DFT results

With HSE03, we obtain for the (11-20) surface of 4H-Ag in P63/mmc (8.6 Å film) (remark: doubtful) an electronic density of states near the Fermi level (within about 0.2 eV) of 0.128 states/eV per atom. With HSE, we obtain for the (10-11) surface of Sr4S3 in R-3m (7.3 Å film) (remark: doubtful) an electronic density of states near the Fermi level (within about 0.2 eV) of 0.404 states/eV per atom. Calculations on BaPdP in P-6m2 with r²SCAN yield an electronic density of states near the Fermi level (within about 0.2 eV) of 0.482 states/eV per atom and an average Fermi velocity of 5.408 10⁵ m/s. With optB86b-vdW, we obtain for a BaCaZn(110) slab in I4mm, No. 107 (t<sub>film</sub> = 13.6 Å) an electronic density of states near the Fermi level (within about 0.2 eV) of 1.027 states/eV per atom. With r²SCAN, we obtain for the (100) surface of Sr2NiO3Cl in P4/nmm (5.7 Å film) an electronic density of states near the Fermi level (within about 0.2 eV) of 0.184 states/eV per atom, a spin polarization near the Fermi level of -5.63 % and a largest local magnetic moment (spin contribution) of 1.123 Bohr magnetons. Calculations on an IrRhZnSn(110) slab in F-43m, No. 216 (t<sub>film</sub> = 11.0 Å) with LDA yield an electronic density of states near the Fermi level (within about 0.2 eV) of 0.474 states/eV per atom. With HSEsol, we obtain for the (110) surface of Co2Ni3 in I4/mmm (3.4 Å film) (remark: doubtful: the run may have ended in a false, metastable or unconverged electronic or spin state) an electronic density of states near the Fermi level (within about 0.2 eV) of 0.258 states/eV per atom, a spin polarization near the Fermi level of 8.13 % and a largest local magnetic moment (spin contribution) of 2.202 Bohr magnetons. With HSE, we obtain for a (10-11) slab of MgPd<sub>6</sub>Ga<sub>8</sub> (~12 Å thick, indexed on the ordered crystal's axes, outermost Ga replaced by Sn) an electronic density of states near the Fermi level (within about 0.2 eV) of 0.288 states/eV per atom. Calculations on the (110) surface of Fe2CoPd3 in P4/mmm (5.6 Å film) with HSE12s (remark: doubtful: the cells may be in different spin or electronic states, so their differences needn't come from the stated change) yield an electronic density of states near the Fermi level (within about 0.2 eV) of 0.225 states/eV per atom, a spin polarization near the Fermi level of -1.06 % and a largest local magnetic moment (spin contribution) of 3.690 Bohr magnetons. Calculations on a ZrRhAs(010) slab in Pnma, No. 62 (t<sub>film</sub> = 7.8 Å) with rVV10 yield an electronic density of states near the Fermi level (within about 0.2 eV) of 0.597 states/eV per atom. Calculations on a (100) slab of Sc<sub>2</sub>PdSi<sub>2</sub> (with a thickness of about 13 Å, orientation given in the ordered crystal's own axes) with GGA-PBEsol yield an electronic density of states near the Fermi level (within about 0.2 eV) of 0.641 states/eV per atom. With v2-sregTM, we obtain for a Nb<sub>7</sub>Ir<sub>6</sub>(10-11) slab in R-3m, No. 166 (t<sub>film</sub> = 4.5 Å) an electronic density of states near the Fermi level (within about 0.2 eV) of 1.439 states/eV per atom. With vdW-DF3-opt1, we obtain for Pt<sub>2</sub>AuZn<sub>7</sub> in P3m1, No. 156 an electronic density of states near the Fermi level (within about 0.2 eV) of 0.293 states/eV per atom. Calculations on a PtAs(10-10) slab in P6<sub>3</sub>/mmc, No. 194 (t<sub>film</sub> = 13.4 Å) with r2SCAN+D3(BJ) yield an electronic density of states near the Fermi level (within about 0.2 eV) of 0.466 states/eV per atom. Calculations on a TaNb<sub>4</sub>Ge<sub>3</sub>(100) slab in I4/mcm, No. 140 (t<sub>film</sub> = 10.1 Å) with HSE yield an electronic density of states near the Fermi level (within about 0.2 eV) of 0.612 states/eV per atom. With LDA, we obtain for PdCu4 in C2/m an electronic density of states near the Fermi level (within about 0.2 eV) of 0.321 states/eV per atom. Calculations on a La<sub>2</sub>RuCo<sub>3</sub>(10-10) slab in P6<sub>3</sub>/mmc, No. 194 (t<sub>film</sub> = 4.4 Å) with GGA-PBEsol yield an electronic density of states near the Fermi level (within about 0.2 eV) of 1.361 states/eV per atom, a spin polarization near the Fermi level of -48.80 % and a largest local magnetic moment (spin contribution) of 1.406 Bohr magnetons. With r²SCAN, we obtain for a RhPtPd<sub>4</sub>(001) slab in C2/m, No. 12 (t<sub>film</sub> = 8.4 Å) an electronic density of states near the Fermi level (within about 0.2 eV) of 2.138 states/eV per atom. With optPBE-vdW, we obtain for IrPt8 in I4/mmm an electronic density of states near the Fermi level (within about 0.2 eV) of 1.816 states/eV per atom. With r2SCAN+D3(BJ), we obtain for Sn<sub>2</sub>Se<sub>3</sub> in P-3m1, No. 164 an electronic density of states near the Fermi level (within about 0.2 eV) of 0.346 states/eV per atom. Calculations on a Pt<sub>2</sub>CuIn<sub>4</sub>(11-20) slab in R-3m, No. 166 (t<sub>film</sub> = 8.6 Å) with LDA yield an electronic density of states near the Fermi level (within about 0.2 eV) of 0.431 states/eV per atom. With r²SCAN, we obtain for a La<sub>3</sub>SnSb<sub>2</sub>(010) slab in Immm, No. 71 (t<sub>film</sub> = 9.7 Å) an electronic density of states near the Fermi level (within about 0.2 eV) of 0.613 states/eV per atom. With r2SCAN+rVV10, we obtain for an IrZn<sub>2</sub>Ge(0001) slab in P6<sub>3</sub>/mmc, No. 194 (t<sub>film</sub> = 8.2 Å) an electronic density of states near the Fermi level (within about 0.2 eV) of 0.224 states/eV per atom. With r2SCAN+SOC, we obtain for the (010) surface of Y6P5As in C2/m (6.0 Å film) an electronic density of states near the Fermi level (within about 0.2 eV) of 0.337 states/eV per atom.